Calculated properties

1. NaCuHf<sub>2</sub>Se<sub>5</sub> (sodium copper hafnium selenide) in Cmcm: r²SCAN+rVV10 energy to release solid Se 0.93 eV per Se atom, mass fraction released as Se in the first step 4.7 %
2. Tl<sub>2</sub>ScInSe<sub>4</sub> (thallium scandium indium selenide) in P2/m: r²SCAN+rVV10 (remark: the crystal is unstable) energy to release solid Se 1.22 eV per Se atom